Q: What does r2SCAN+rVV10 give for HfCl4 adsorbed on a full inhibitor layer of acetylacetone (enol) (bound by Hacac → C5H7O2* + ½ H2; 3.4 per nm²) on TiN(100) (clean surface) (1.78 nm² surface unit cell)?
A: The shortest distance from the molecule's Hf to an inhibitor's H is 3.22 Å, the height of the precursor's Hf above the undisturbed layer's top heavy atom is 3.4 Å and the net Bader charge of the adsorbed molecule is -0.10 e.

Task: estimate the scalar-relativistic r2SCAN result for an isolated B⁰–Ge⁰ atom pair (zero of energy at infinitely separated atoms, lowest electronic state obtained) (remark: not checked against measurements).
Answer: interaction energy (1.4 Å apart) 2.194 eV, interaction energy (1.5 Å apart) 0.003 eV and interaction energy (1.6 Å apart) -1.569 eV

Q: What does optB88-vdW//rev-vdW-DF2 give for the reaction Si3H8(a) → SiH3SiHSiH3(a) + H(a) on IrSi(011), Si termination, b < a < c axis convention (remark: not checked against measurements; an adsorbate has partly split)?
A: The reaction energy (each species adsorbed separately) is -1.81 eV.

Task: estimate the transition-state theory with Eckart tunneling on r2SCAN-D4//ωB97X-D3(BJ) result for TiF4 + N2H4 → Ti(NH2NH)F3 + HF (gas-phase protonolysis) (remark: the same calculation in ωB97M-V missed its lab check on rates).
Answer: log10 of the rate constant in cm³ molecule⁻¹ s⁻¹ (100 °C, high-pressure limit) -17.8, log10 of the rate constant in cm³ molecule⁻¹ s⁻¹ (200 °C, high-pressure limit) -17.0, log10 of the rate constant in cm³ molecule⁻¹ s⁻¹ (300 °C, high-pressure limit) -16.4 and log10 of the rate constant in cm³ molecule⁻¹ s⁻¹ (400 °C, high-pressure limit) -15.9

Task: estimate the HISS result for zinc on the lanthanum site (Zn_La) in hexagonal lanthanum sesquioxide (space group P-3m1) (overall spin moment 1 μB when the defect charge is 0, 0 μB when it is -1) (remark: the same atoms are lower as another defect; the host itself traps this carrier about as well; this method missed its lab check).
Answer: transition level above valence band (0/-1) 1.33 eV and transition level below conduction band (0/-1) 4.56 eV

Q: What does r2SCAN give for a Zn atom (bonded to 4 O; 3.49 Å from the defect) at an O vacancy holding two H (charge +2; as one H on metal and a hydroxyl; the missing O was bonded to 2 In and 2 Zn; nearest metals In at 2.0 Å, Zn at 2.1 Å, In at 2.7 Å, Zn at 3.3 Å and Zn at 3.4 Å) in amorphous In-Zn oxide (In:Zn = 2:1) (remark: such values missed their lab check; a learned potential made the glass)?
A: The quadrupole coupling C_Q of ⁶⁷Zn is -24.0 MHz and the field-gradient asymmetry η is 0.47.

Task: estimate the DD-RSH-CAM result for an interstitial hydrogen atom (H_i) in c-boron nitride (remark: a further charge may be stable; not checked against measurements).
Answer: highest stable charge 1 e and lowest stable charge -1 e

Task: estimate the rev-vdW-DF2//r2SCAN+rVV10 result for the reaction C7H18NO2Si* + H* → C3H9N + C4H10O2Si* at a full inhibitor layer of (3-aminopropyl)triethoxysilane (bound by APTES + H* → SiC7H18NO2* + C2H6O; 1.4 per nm²) on a-SiO2 (4.1 OH/nm²) (1.45 nm² surface unit cell) (remark: r2SCAN+rVV10 missed its lab check on layers' densities and losses; one patch of a glass that a learned potential made; the slab has a lower form).
Answer: reaction energy (to the adsorbed products) 0.70 eV, reaction energy (to the separated products) 1.15 eV and desorption energy of the gaseous product 0.46 eV